With r²SCAN, we obtain for Al2CTe(100) (Pna2_1) a surface energy of 1.0 J/m2.
Calculations on Ir3HfMg2(132) (Cmmm) with r²SCAN yield a surface energy of 2.2 J/m2.
Calculations on Ga2CaS4(111) (P2_1/c) with r²SCAN yield a surface energy of 0.5 J/m2.
Calculations on Zr2Hf2O(001) (C2/m) with r²SCAN yield a surface energy of 2.0 J/m2.
Calculations on GaPd4Ge3(100) (Cm) with r²SCAN yield a surface energy of 1.1 J/m2.
With r²SCAN, we obtain for Sn3SrSe4(0001) (R-3m) a surface energy of 0.2 J/m2.
Calculations on the (210) surface of Mg4CdTe5 (I-4) with r²SCAN yield a surface energy of 0.4 J/m2.
With r²SCAN, we obtain for famatinite-type Cu3SbSe4(112) a surface energy of 0.3 J/m2.
Calculations on MnNbSi(11-21) (P-62m) with r²SCAN yield a surface energy of 2.2 J/m2.
Calculations on Ga5Ba3(10-14) (P6_3/mmc) with r²SCAN yield a surface energy of 0.6 J/m2.
With r2SCAN+rVV10, we obtain for RhSe2Cl7(10-1) (P2_1/c) a surface energy of 0.1 J/m2.
With r2SCAN+rVV10, we obtain for Sn8HfPb7Te16(010) (C2/m) a surface energy of 0.4 J/m2.